Computed values

1. the reaction RhO(CH2CHCH2)* → Rh(CH2CHCH2)* + O* on Rh(100): rev-vdW-DF2 (remark: this method puts whole depositions too far uphill) ΔE of reaction with adsorbates at infinite separation -0.02 eV
2. Al(CH₃)F₂* dissociation to AlF₂* + CH₃* on NiAl(100)-Al: optB88-vdW//rev-vdW-DF2 (remark: this method puts whole depositions too far uphill) ΔE of reaction with adsorbates at infinite separation 0.16 eV
3. amorphous HfO₂ surface with an F coverage of 6.7 nm⁻², etch step *HfF5 + *O + HF(g) + HF(g) → *HfF5-F + *O-H + HF(g) (HF splitting its H-F bond over HfF5 and O, with a second HF as the proton's relay), at a site where one Hf atom starts bonded to F at 1.89, F at 2.06, F at 2.09, F at 2.15, F at 2.16, O at 1.96 Å, 1.19 nm² cell: rev-vdW-DF2//r2SCAN+rVV10 (remark: not checked against measurements; an adsorbed atom ends beneath the surface; one patch of a glass that a learned potential made; one site of one small amorphous model; the surface is metastable, as it has a lower form) energy of the separated products relative to the separated reactants, at the most favourable site found -0.67 eV
4. HCl(ads) + O(ads) → OH(ads) + Cl(ads) on Si/Ti-terminated Ti₅Si₃(0001): r2SCAN+rVV10//rev-vdW-DF2 (remark: not checked against measurements; run without spin, with rev-vdW-DF2's change with spin added; the program warned about an electronic state; an adsorbed atom has sunk below the surface) ΔE of reaction with adsorbates at infinite separation -1.37 eV
5. cyclo[C(CHO)CHCHCHCH]_ads → cyclo[C(CO)CHCHCHCH]_ads + H_ads at the platinum (111) surface: r2SCAN+rVV10//rev-vdW-DF2 (remark: not checked against measurements) ΔE of reaction with adsorbates at infinite separation -0.48 eV
6. the reaction cyclo[CH(O)CHCHCHCHCH]* → cyclo[CCHCHCH(O)CHCH]* + H* on Ir(100): optB88-vdW//rev-vdW-DF2 (remark: not checked against measurements) ΔE of reaction with adsorbates at infinite separation 0.03 eV
7. otherwise H-covered Si(001)-2×1 with unrebonded SB steps, reaction SiCl3* + H* → SiCl2* + HCl(g) (elimination from an adsorbed fragment; the group's Cl leaves with the other site's H) at two neighbouring atoms of a step's edge (Si-SiCl3 and Si-H), 4.73 nm² cell: RPBE//r2SCAN+rVV10 (remark: not checked against measurements) reaction energy to separated products at the most favorable site found 1.73 eV
8. otherwise bare GaN(101̄0), reaction OH* + H* → O* + H2(g) (elimination from an adsorbed fragment; the group's H leaves with the other site's H, and its O atom bonds to that site) at two bonded surface atoms (Ga-OH and N-H), 1.32 nm² surface cell: RPBE//r2SCAN+rVV10 (remark: not checked against measurements) energy of reaction to the separated products 4.15 eV, reaction energy to the adsorbed products, before desorption 4.17 eV, E_des (product) -0.02 eV
9. (0001) surface of β-Si₃N₄ with 6.0 NH₂ nm⁻² and 6.0 NH nm⁻², etch step (*N)2(*NH)SiF + HF(g) + NH3(g) → (*N)(*NH)SiF2 + *NH + NH3(g) (HF breaking the Si-N back bond (to *N), with NH3 as the proton's relay), 1.50 nm² surface cell: r2SCAN+rVV10 (remark: not checked against measurements) energy change of reaction, separated reactants to products after desorption 0.01 eV, energy of the separated products relative to the separated reactants, at the most favourable site found -0.27 eV, energy of the adsorbed products relative to the separated reactants, before desorption -0.21 eV
10. reaction Al(iPr-amd)I* → AlI* + iPr-amd* on Al-terminated Ni2Al3(10-11), iPr-amd: N,N'-diisopropylacetamidinate: rev-vdW-DF2 (remark: this method puts whole depositions too far uphill) ΔE of reaction with adsorbates at infinite separation -0.18 eV
11. the reaction CH3C(O)CHC(CH2)O* → CH3C(O)CHCCH2* + O* on Si-terminated PtSi(011) (axes b < a < c) precovered with 15.8 Si per nm², 1.58 nm² cell: RPBE//rev-vdW-DF2 (remark: not checked against measurements; the surface itself rearranges; the layer rearranges into a higher form than its reference, and a lower one may exist; the search may have missed a lower arrangement of the layer) ΔE of reaction with adsorbates at infinite separation -0.43 eV
12. non-crystalline Si₂N₂O, reaction Si-N + H2S → Si-SH + H-N of one molecule with one Si-N bond, average of 3 typical bonds: r2SCAN on r2SCAN+rVV10 geometries (remark: the same calculation in r2SCAN+rVV10 missed its lab check on reaction energies; a learned potential made the glass; many such bonds gave no path; at some sites the attacked bond doesn't fully break) energy of reaction from the separated gas molecule and glass, negative when energetically favored 3.12 eV
13. reaction Al(CH3)* → Al* + CH3* on Al/Cu-terminated η2-CuAl(001) (axes b < c < a): optB88-vdW//rev-vdW-DF2 (remark: this method puts whole depositions too far uphill) ΔE of reaction with adsorbates at infinite separation -0.17 eV
14. reaction Si2H6* → 2 SiH3* on Si-terminated MnP-type RhSi(011) (axes b < a < c) precovered with 4.4 PF3 per nm², surface cell area 1.58 nm²: optB88-vdW//rev-vdW-DF2 (remark: not checked against measurements; an adsorbed state may be short-lived) ΔE of reaction with adsorbates at infinite separation -0.34 eV
15. otherwise unpassivated Ge(001)-(2×1), reaction Si2H5* → SiH2* + SiH3* (decomposition of an adsorbed fragment; the group's SiH3 moves to a surface Ge atom that is bonded to its site, and its Si atom bonds to a surface Ge atom that is bonded to its site) at neighbouring atoms of two dimers in one row (Ge-Si2H5 and Ge-H), 2.56 nm² surface cell: HSE06-D3(BJ)//r2SCAN+rVV10 (remark: not checked against measurements) ΔE_r to the product at the lowest-energy site found -0.25 eV
16. P2O5-SiO2 glass with an atomic ratio Si:P of 8:1 (model composition Si₃₂P₄O₇₄), reaction P-O + HBr → P-Br + H-O of one molecule with one P-O bond, one representative 1.56 Å P–O bond in a 127° P–O–Si linkage, with 4 O ligands on the attacked P and 1 P and 1 Si on the leaving O: r2SCAN on r2SCAN+rVV10 geometries (remark: the same calculation in r2SCAN+rVV10 missed its lab check on reaction energies; the glass is a bond-switching model) energy of reaction from the separated gas molecule and glass, negative when energetically favored 0.95 eV